First-principles data

When a (100) slab of ordered Zr$_{0.5}$Ti$_{0.5}$Si [Pmn2$_1$] (3.7 Å thick layer) is calculated with r²SCAN (remark: doubtful: it includes the strain energy of another functional's geometry), the surface energy σ is 1.96 J/m^2. We ran r2SCAN+rVV10 on a (110) slab of 3C-aluminum nitride (6.2 Å thick layer) and found that its VBM depth below vacuum is 5.95 eV. When AlN (P63mc) is measured, the ionisation energy is 9.5 eV (air-exposed epitaxial film, unchanged after sputter and anneal, synchrotron ARUPS). We ran r²SCAN on the (001) surface of BaCuO2 [Cmcm] (6.0 Å film) and found that its electronic density of states near the Fermi level (within about 0.2 eV) is 0.897 states/eV per atom. When the (100) surface of TaV [P21/m] (5.5 Å film) is calculated with RPBE, the E$_{vac}$ − E$_F$ is 3.02 eV. We ran WC on a Pt-for-Pd substitution in Cu3Au-type Cu$_3$Pd (1/8 substitution) and found that its electronic density of states near the Fermi level (within about 0.4 eV) is 0.386 states/eV per atom. When a neutral Te-site vacancy in ordered PbS$_{0.5}$Se$_{0.25}$Te$_{0.25}$ [P$\bar{1}$] (32-site supercell, all Δμ = 0 relative to the elemental phases) is calculated with PET-OMAD-S (machine-learned potential), the ΔE$_f$ is 1.93 eV. When a (010) slab of AlGaInP$_3$ [Imm2] (4.0 Å thick layer) is calculated with GGA-PBE, the conduction band minimum below the vacuum level is 3.83 eV. When ordered K$_2$NaAlAs$_{1.5}$P$_{0.5}$ [Cm] is calculated with GGA-PBEsol, the calculated E$_g$ is 1.05 eV. When a neutral native B interstitial in Mo$_3$B$_2$ [P4/mbm] (30-atom host supercell) is calculated with GGA-PBE, the largest host-atom relaxation distance is 0.378 Å. When the (010) surface of Pd2GeSi [Pmn21] (11.6 Å film) is calculated with r²SCAN, the electronic density of states near the Fermi level (within about 0.2 eV) is 0.461 states/eV per atom. When NiMnPtPdCo$_2$Fe$_2$ [R3m] is calculated with GGA-PBEsol (remark: doubtful: it includes the strain energy of another functional's geometry), the mixing energy relative to Fe$_2$Co$_2$PdPtNi$_2$ and Fe$_2$Co$_2$PdPtMn$_2$ in the R3m structure is 12.68 meV per atom. We ran PBEsol+D3(BJ) on a neutral Rb-site vacancy (next to 3 As, 1 P and 7 Rb) in ordered Rb$_3$P$_{0.5}$As$_{0.5}$ [P$\bar{6}$m2] (24-site supercell, all Δμ = 0 relative to the elemental phases) (remark: doubtful: it includes the strain energy of another functional's geometry) and found that its ΔE$_f$ is 1.05 eV. We ran PET-OMat-S (machine-learned potential) on a neutral Se antisite on the Pb site in rocksalt lead selenide (32-site supercell, μ_Pb at the Pb-rich limit) and found that its ΔE$_f$ is 3.70 eV. We ran rSCAN on a (111) slab of face-centered cubic copper (10.5 Å thick layer) and found that its electronic density of states near the Fermi level (within about 0.2 eV) is 0.299 states/eV per atom. We ran GGA-PBEsol on a neutral Si antisite on the Ge site in WGeSi [I4mm] (27-atom host supercell) and found that its electronic density of states near the Fermi level (within about 0.4 eV) is 0.208 states/eV per atom. We ran r²SCAN on MoWTaAs$_2$P [Cm] (remark: doubtful: it includes the strain energy of another functional's geometry) and found that its heat of formation is -0.39 eV per atom.